Simulation summary

Formula, Method, Remark, Result
amorphous tantalum aluminum yttrium oxide (Ta0.45Al0.35Y0.2O1.95), a learned potential, -, density 5.939 g/cm³; number density 75.46 atoms/nm³; mean coordination of the cations 5.527
amorphous Zn50Si25W20Mg5 oxide, r2SCAN+rVV10, a learned potential made the glass, density 4.994 g/cm³; Young's modulus 69.4 GPa; mean coordination of the cations 4.42; mean bond length 1.871 Å; formation energy -2.23 eV/atom
"amorphous Se-Te-Sb-Ge (25 at.% Te, 18 at.% Sb and 7 at.% Ge, balance Se)", r2SCAN+rVV10, a learned potential made the glass, density 5.074 g/cm³; Young's modulus 18.1 GPa; mean coordination 2.43; mean bond length 2.603 Å; formation energy -0.0873 eV/atom
amorphous Si46Y27Al16.5Ta10.5 oxide, a learned potential, -, density 3.810 g/cm³; number density 72.48 atoms/nm³; mean coordination of the cations 4.901
amorphous Si26.2Al6.7B4.5O49.5N13.1, r2SCAN+rVV10, a learned potential made the glass, density 2.498 g/cm³; Young's modulus 97.8 GPa; mean coordination of the cations 3.89; mean bond length 1.654 Å; formation energy -2.48 eV/atom
amorphous Si24.4Y10.2Al3O49.9N12.5, r2SCAN+rVV10, a learned potential made the glass, density 3.410 g/cm³; Young's modulus 107 GPa; mean coordination of the cations 4.68; mean bond length 1.921 Å; formation energy -2.82 eV/atom
amorphous zirconium lead titanium oxide (Zr0.51Pb0.29Ti0.2O1.71), r2SCAN+rVV10, a learned potential made the glass, density 6.083 g/cm³; Young's modulus 79.9 GPa; mean coordination of the cations 5.82; mean bond length 2.187 Å; formation energy -3.05 eV/atom
amorphous HZO (Zr:Hf = 95:5), r2SCAN+rVV10, a learned potential made the glass, density 5.750 g/cm³; Young's modulus 143 GPa; mean coordination of the cations 6.60; mean bond length 2.133 Å; formation energy -3.66 eV/atom